Calculated properties

C$_6$H$_6$ adsorbed on Mo(110) already carrying 10.7 O adatoms per square nanometre, 1.12 nm² cell / rev-vdW-DF2 (remark: the layer rearranges into a higher form than its reference, and a lower one may exist; the layer has a lower arrangement that the search missed) / q$_{ads}$ (Bader): -0.43 e / work-function difference between the surface with and without the adsorbate: -0.65 eV / top harmonic vibrational frequency of the adsorbed species: 3081 1/cm
amorphous SiO$_2$ containing one OH for every six silicon atoms (simulated as Si$_{36}$O$_{75}$H$_6$), one Ne atom, at one cell's bottleneck, in a ring of 13 Si and 13 O atoms, centred 1.86 Å from the nearest atom of the undisturbed glass, closest contact Ne to H 2.26 Å / PBE0-D3(BJ) on r2SCAN+rVV10 geometries (remark: not checked against measurements; the glass is a bond-switching model; the top is approximate, as no saddle converged) / activation energy for permeation, from the gas phase to the top of the easiest path through the glass: 0.44 eV / migration energy E$_m$ (deepest site to the peak of the lowest-barrier path across the glass): 0.53 eV